DFT results

an O vacancy near the interface of amorphous HfO2 on amorphous InGaZnO4, 1.1 Å into the amorphous HfO2 from interface 1 / TASK (remark: one site in one model; one charge is only metastable; the defect moves or rebonds away from this site; a lower state of another sort isn't counted; a lower structure may be missing; the same calculation in HSE06 missed its lab check) / thermodynamic transition level ε(+2/+1) relative to the valence band maximum of amorphous InGaZnO₄: 5.15 eV / thermodynamic transition level ε(+2/0) relative to the valence band maximum of amorphous InGaZnO₄: 4.28 eV
V_O near the a-SiO₂/a-InGaZnO₄ interface, 0.1 Å into the a-SiO₂ from interface 2 / hybrid DFT (HSE06) (remark: one site in one model; a metastable level; a nearby site is lower; a lower state of another sort isn't counted; this method missed its lab check) / thermodynamic transition level ε(+2/+1) relative to the valence band maximum of amorphous InGaZnO₄: 2.59 eV
N on O's site near the interface of amorphous Al2O3 on amorphous InGaZnO4, 6.6 Å into the amorphous InGaZnO4 from interface 2, at a site bonded to 2 Ga + 1 In + 1 Zn / TASK (remark: one site in one model; a metastable level in HSE06; includes a wider rearrangement of the stack; not converged with the cell's size; an unsure charge correction; its depth differs with its charge; the same calculation in HSE06 missed its lab check) / thermodynamic transition level ε(+3/+2) relative to the valence band maximum of amorphous InGaZnO₄: 1.42 eV / thermodynamic transition level ε(+2/+1) relative to the valence band maximum of amorphous InGaZnO₄: 1.38 eV